We ran r2SCAN+rVV10 on TiMo2S6 in P-31m and found that its formation energy is -1.02 eV per atom. We ran r2SCAN+rVV10 on SiSb2Te4 in R3m (R3m chemical order, 30% hetero-pairs) and found that its formation energy is -0.02 eV per atom. When NiMn2NbO6 in P1 is calculated with r2SCAN+rVV10, the formation energy is -2.19 eV per atom. When TiMo4 in I4/m is calculated with PET-MAD-S 1.6 (machine-learned potential), the formation energy is -0.14 eV per atom. We ran DFT-PBEsol on La5PSb4 in I4/mmm and found that its formation energy is -1.28 eV per atom. When PtSn2V2S10 in P-3m1 is calculated with GAM (remark: doubtful: it includes the strain energy of another functional's geometry), the formation energy is -0.21 eV per atom. When TaNbAl6 in Cmmm is calculated with DFT-HSE06 (remark: doubtful: it includes the strain energy of another functional's geometry), the formation energy is -0.46 eV per atom. When Y4AlIn3O12 in P-1 is calculated with DFT-PBEsol, the formation energy is -2.82 eV per atom.